First-principles data

DFT (r2SCAN) gives the C_O-N_O complex in α-quartz SiO2 in P3221 (charge +1, atom: C with 1 N at 1.33 Å and 2 Si at 1.94 to 1.96 Å, part of the defect) a C Bader charge q (ground state) of -0.46 e.